| crystal | space group | case | method | remark | defect–dislocation binding energy for q = 0, positive for attraction [eV] |
|---|---|---|---|---|---|
| Si | Fd-3m | undissociated screw dislocation with interstitial O at its core,, Burgers vector 1/2⟨110⟩, line along ⟨110⟩, core structure: glide set, reconstructed with a double period, one defect per 15.4 Å of line | r2SCAN | this method missed its lab check; the clean core has a lower form, which was corrected for | 1.35 |